With r²SCAN+rVV10, we obtain for the reaction O-H* + Hf(NO3)4 → O-Hf(NO3)3* + HNO3 at a full inhibitor layer of acetic acid (bound by AcOH + OH* → C2H3O2* + H2O; 6.7 per nm²), less one molecule per cell, on amorphous HfO2 with 6.7 OH/nm² (slab cell with a surface area of 1.19 nm²) (remark: not checked against measurements; a surface atom is drawn up, over an unknown barrier; one patch of a glass that a learned potential made) a ΔE, separated reactants → adsorbed products of -0.71 eV and a reaction energy from the separated reactants to the separated products of -0.22 eV.